hexagonal Gd2O3 (space group P-3m1), (0001) surface, 11.7 Å film / PBEsol / surface energy 0.86 J/m²
ZrTiCoSi2(100) (space group I-4m2), t_film = 3.8 Å / PET-OMat-S (machine-learned potential) / surface energy 1.72 J/m²
ordered Ga0.5Al0.5N(110) (space group P4/mmm), t_film = 16.6 Å / PBE+D3(BJ) (remark: doubtful: it includes the strain energy of another functional's geometry) / surface energy 1.67 J/m²
rock salt LaSb(001), t_film = 6.5 Å / PBEsol / surface energy 0.57 J/m²
alpha-Ti(0001) (space group P63/mmc), t_film = 16.2 Å / PBE / surface energy 1.95 J/m² [experiment: Ti (P63/mmc): mean surface energy = 1.7 J/m²]
zinc-blende CdS (space group F-43m), (110) surface, 8.4 Å film / PBEsol (remark: doubtful: it includes the strain energy of another functional's geometry) / surface energy 0.42 J/m²
CoFe(010) (space group Cmmm), t_film = 8.1 Å / RPBE (remark: doubtful: it includes the strain energy of another functional's geometry) / surface energy 2.26 J/m²
CoNiAl2(110) (space group P4/mmm), t_film = 6.1 Å / PBE / surface energy 1.79 J/m²
orthorhombic PtSi(010), t_film = 9.0 Å / optB88-vdW (remark: doubtful: it includes the strain energy of another functional's geometry) / surface energy 1.62 J/m²
GeSiO4 (space group P-421m), (001) surface, 11.2 Å film / CHGNet 0.3.0+D3(BJ) (machine-learned potential) / surface energy 2.14 J/m²
Al2NP(11-20) (space group R3m), t_film = 8.7 Å / vdW-DF (remark: doubtful: it includes the strain energy of another functional's geometry) / surface energy 0.56 J/m²
ordered AlP0.6As0.4(100) (space group Imm2), t_film = 7.9 Å / r2SCAN / surface energy 0.95 J/m²
ordered Zr0.5Ti0.5GeSi(100) (space group C2), t_film = 10.9 Å / r2SCAN / surface energy 1.51 J/m²
WHfO4(100) (space group Pmn21), t_film = 6.1 Å / r2SCAN (remark: doubtful: it includes the strain energy of another functional's geometry) / surface energy 1.06 J/m²
rutile VO2(100) (space group P42/mnm), t_film = 9.1 Å / r2SCAN (remark: doubtful: it includes the strain energy of another functional's geometry) / surface energy 0.70 J/m²
C14 SrMg2 (space group P63/mmc), (10-10) surface, 11.2 Å film / PET-MAD-S 1.6 (machine-learned potential) / surface energy 0.58 J/m²
Pt (space group Fm-3m), (001) surface, 11.7 Å film / LDA / surface energy 2.44 J/m² [experiment: Pt (Fm-3m): mean surface energy = 2.28 J/m² (at the melting point)]
Hg3S2Se (space group I-4m2), (100) surface, 6.3 Å film / SevenNet-0 (machine-learned potential) / surface energy 0.16 J/m²
MgCdSSe (space group P3m1), (11-20) surface, 6.2 Å film / RPBE+D3 (remark: doubtful: it includes the strain energy of another functional's geometry) / surface energy 0.57 J/m²
CrSi (space group P213), (001) surface, 9.2 Å film / PET-OMat-S (machine-learned potential) / surface energy 2.16 J/m²
RuO2(110) (space group Pa-3), t_film = 5.1 Å / PBEsol / surface energy 1.95 J/m²
CsGaS2-mC16 (space group C2/c), (001) surface, 8.3 Å film / PBE / surface energy 0.36 J/m²
CuGaS2(100) (space group Pmn21), t_film = 3.8 Å / PW91 (remark: doubtful: it includes the strain energy of another functional's geometry) / surface energy 0.32 J/m²
ordered PbS0.5Se0.5(11-20) (space group R3m), t_film = 8.4 Å / PBEsol (remark: doubtful: it includes the strain energy of another functional's geometry) / surface energy 0.36 J/m²
WAlBi (space group I4mm), (100) surface, 7.0 Å film / PBE (remark: doubtful: the cells may differ in a second way, such as a distortion that only some of them made, so their differences needn't come from the stated change) / surface energy 0.47 J/m²
AgCrS2(11-20) (space group R3m), t_film = 6.9 Å / SevenNet-0 (machine-learned potential) / surface energy 0.45 J/m²
TlYS2 (space group R-3m), (11-20) surface, 5.9 Å film / LDA (remark: doubtful: it includes the strain energy of another functional's geometry) / surface energy 0.92 J/m²
β-Ga2O3 (space group C2/m), (100) surface, 18.2 Å film / SCAN (remark: doubtful: it includes the strain energy of another functional's geometry) / surface energy 0.77 J/m²
MgNiO2(11-20) (space group R-3m), t_film = 4.5 Å / MACE-MPA-0 (machine-learned potential) / surface energy 1.95 J/m²
ordered PtGe0.5Si0.5(010) (space group Pmc21), t_film = 18.2 Å / r2SCAN (remark: doubtful: it includes the strain energy of another functional's geometry) / surface energy 1.82 J/m²
Zn3SSe2(100) (space group Cmc21), t_film = 11.7 Å / LDA (remark: doubtful: it includes the strain energy of another functional's geometry) / surface energy 0.50 J/m²
wurtzite AlN(10-10), t_film = 8.1 Å / MEAM (force field) / surface energy 1.61 J/m²